Calculated properties

We ran r²SCAN+rVV10 on the band of the Mo-O stretch of O bonded to Mo (mixed with the Si-O stretch of O bonded to Mo and Si; the higher in wavenumber of 2 such; one mode per cell) at the reacting site after the step O-MoOCl3* + H → O-MoOCl2* + HCl (earlier: MoOCl4 binds at O-H and loses Cl as HCl) on α-cristobalite SiO2(101) with 4.9 single silanols per nm² (1.6 nm² cell) (remark: the product may have lower forms) and found that its average interatomic distance in the bonds that stretch is 1.658 angstrom, its longitudinal Cartesian force constant between the bonded atoms is 53.3 eV/Å² and its portion of the band attributable to the stated motion is 55 %.